{"compound": "CH₅B₉Br₅Cs", "space_group": "P4/nmm", "method": "r²SCAN+rVV10", "mean onsite force constant of the cesium atoms [N/m]": 19, "mean onsite force constant of the boron atoms [N/m]": 400, "mean onsite force constant of the carbon atoms [N/m]": 671, "mean onsite force constant of the hydrogen atoms [N/m]": 173, "mean onsite force constant of the bromine atoms [N/m]": 105}